With PBEsol, we obtain for the Vac$_\text{S}^{0}$ defect (next to 2 Mo and 1 V) in orthorhombic TaMo$_2$VS$_8$ (space group Pmm2, No. 25) (24-atom cell, chemical potentials of the pure elements) (remark: doubtful: it includes the strain energy of another functional's geometry) a formation energy of 3.06 eV. With HSE06, we obtain for the Li$_\text{Na}^{0}$ defect in trigonal Ta$_2$LiNaS$_4$ (space group P$\bar{3}$m1, No. 164) (72-atom cell, chemical potentials of the pure elements) (remark: doubtful: it includes the strain energy of another functional's geometry) a formation energy of -0.14 eV.